Within HSE06 hybrid DFT, K2Pb2Si2O7 (space group P-3m1) is found to have a calculated Eg of 4.3 eV. Pd6HgTe2 (space group I4mm) was studied in r2SCAN meta-GGA, where its density equals 10.61 g/cc, its energy relative to competing phases equals 23 meV per atom, its crystal binding energy relative to isolated atoms equals 3.58 eV per atom and its DOS at the Fermi level equals 0.58 per eV per atom. LiSr3TaO6 (space group R-3c) was studied in HSE06 hybrid DFT, where its calculated smallest direct band-gap energy Eg,dir equals 5.43 eV, its bandgap calculated with spin–orbit coupling (SOC) equals 5.42 eV, its density equals 5.85 g/cc and its energy relative to competing phases equals -16 meV per atom. UO2(SO4) (space group P4_2/m) was studied in r2SCAN, of the electrons alone, at long wavelengths, where its index of refraction (n) equals 1.696 and its refractive index anisotropy (Δn) equals 0.090. SrMg5Sb2As2 (space group P-3m1) was studied in r2SCAN+rVV10, averaged at 300 K, where its mean hole effective mass mh* equals 1.11 m_0. Within phonons at Γ and the response to a field (r2SCAN+rVV10), CaSnN2 (space group R-3m) (temperature: 300, carriers: holes, doping: 19) is found to have an εs (AMSET input) of 20.3 and a ħω_po of 75 meV. Hg2ZnCl4 (space group Pnma) was studied in the Bethe-Salpeter equation (on r2SCAN's bands), where its BSE-calculated electron–hole binding energy of the lowest-lying spin-singlet exciton equals 0.654 eV, its splitting between the lowest singlet and the lowest bright exciton equals 0.000 meV, its splitting between the lowest singlet and the first non-dark singlet equals 0.000 meV, its total oscillator strength of the lowest bright exciton equals 1.31 per nm³, its oscillator strength of the first bright exciton along its strongest polarization direction equals 3.9 per nm³ and its E(S1) − E(T1) equals 510.2 meV. Hf2Ag (space group I4/mmm) was studied in r2SCAN with the coupling to phonons, where its r2SCAN Sommerfeld coefficient equals 3.16 mJ/(mol K²).